m-hafnium dioxide, C in an interstitial position, M_tot = 1 μ_B at q = +3, M_tot = 0 μ_B at q = +2, metastable state at q = +2; r²SCAN (remark: one charge is never the lowest (negative U); the host also self-traps holes; such energies were too low in their lab check); vertical photoionization energy (hole release from charge +3) 3.39 eV
beta-gallia (#12), H–vacancy defect pair (H_i–V_O), O site, CN = 3 (Ga), d_avg = 1.91 Å, M = 1 μB (q = +2), 0 μB (q = +1), metastable at q = +2; HISS (remark: one charge is never the lowest (negative U); the pair isn't bound at some charges; the host also self-traps holes; such values missed their lab check); vertical photoionization energy (hole release from charge +2) 2.05 eV